{"formula": "RbErCdBr6", "sg": "P-31c, #163", "xc": "r²SCAN+rVV10", "volume [Å³/atom]": 36.0}
{"formula": "KInAl2Cl8", "sg": "R-3, #148", "xc": "r²SCAN+rVV10", "volume [Å³/atom]": 28.1}
{"formula": "SrMoF5", "sg": "C2/c", "xc": "r²SCAN+U", "volume [Å³/atom]": 15.5}
{"formula": "ordered SrSe0.75S0.25", "sg": "P4/mmm, #123", "xc": "r²SCAN+rVV10", "volume [Å³/atom]": 29.6}
{"formula": "C8H8K2O8Zn", "sg": "C2/c, #15", "xc": "r²SCAN+rVV10", "volume [Å³/atom]": 11.0}
{"formula": "Ba3As4P", "sg": "Pnma, #62", "xc": "r²SCAN+rVV10", "volume [Å³/atom]": 30.0}
{"formula": "Hf3Mn", "sg": "Immm, #71", "xc": "r²SCAN", "volume [Å³/atom]": 19.0}
{"formula": "MnMoS4", "sg": "P-6m2", "xc": "r²SCAN+rVV10", "volume [Å³/atom]": 17.8}
{"formula": "CsPSeS2", "sg": "Immm, #71", "xc": "r²SCAN+rVV10", "volume [Å³/atom]": 30.1}
{"formula": "K2AcBiS4", "sg": "P2/m, #10", "xc": "r²SCAN+rVV10", "volume [Å³/atom]": 28.7}
{"formula": "TaNbO5", "sg": "Cc, #9", "xc": "r²SCAN", "volume [Å³/atom]": 13.0}
{"formula": "Zr5ZnSb3", "sg": "P63/mcm, #193", "xc": "r²SCAN", "volume [Å³/atom]": 21.0}
{"formula": "RbCaBr2Cl", "sg": "P4/mbm, #127", "xc": "r²SCAN+rVV10", "volume [Å³/atom]": 33.3}
{"formula": "ScPdZnGa", "sg": "F-43m, #216", "xc": "r²SCAN", "volume [Å³/atom]": 15.7}
{"formula": "Pt3Zn4", "sg": "R-3m, #166", "xc": "r²SCAN", "volume [Å³/atom]": 15.3}
{"formula": "ordered Hf0.5Ti0.5NBr", "sg": "Pmm2, #25", "xc": "r²SCAN+rVV10", "volume [Å³/atom]": 19.6}